Calculations on ZnPbTe<sub>2</sub> (R3m) (+2% biaxial (0001) strain at constant perpendicular cell length) with rVV10 yield a reciprocal of the direction-averaged inverse hole effective mass of 0.369 mₑ, an E<sub>strained</sub> − E<sub>unstrained</sub> of 6.152 meV/atom and an average in-plane stress (tensile positive) of 1.324 GPa. Calculations on HfBaSb<sub>2</sub>O<sub>8</sub> (C2/m) with DFT (PBEsol) (remark: doubtful) yield a reciprocal of the direction-averaged inverse hole effective mass of 3.189 mₑ. Calculations on C<sub>12</sub>H<sub>14</sub>N<sub>4</sub>O<sub>6</sub>Zn (P-1) with r2SCAN+D3(BJ) (remark: doubtful) yield a reciprocal of the direction-averaged inverse hole effective mass of 2.805 mₑ. With GLLB-SC, we obtain for GaAl3P4 (Amm2) a reciprocal of the direction-averaged inverse hole effective mass of 0.345 mₑ. Calculations on Ni<sub>2</sub>Se<sub>3</sub> (Cmcm) with r2SCAN meta-GGA (remark: doubtful) yield a reciprocal of the direction-averaged inverse hole effective mass of 2.627 mₑ. With r2SCAN meta-GGA, we obtain for YSc2AlN4 (C2/m) (+2% biaxial strain in the (010) plane) a reciprocal of the direction-averaged inverse hole effective mass of 0.417 mₑ, an E<sub>strained</sub> − E<sub>unstrained</sub> of 11.89 meV/atom and an average in-plane stress (tensile positive) of 8.255 GPa. Calculations on TiSi3O8 (P2/m) (+1.5% biaxial strain in the (001) plane) with r2SCAN meta-GGA yield a reciprocal of the direction-averaged inverse hole effective mass of 1.506 mₑ and an average in-plane stress (tensile positive) of 7.675 GPa. With vdW-DF, we obtain for TeAsI (C2/m) a reciprocal of the direction-averaged inverse hole effective mass of 0.983 mₑ and an E − E(P3m1) of 8.37 meV/atom.